Computed values

HfAuIn intermetallic (space group F-43m), Ag_Au defect, 1/16 substitution
functional: r²SCAN+D3(BJ)-ATM
substitution energy: 1.5 eV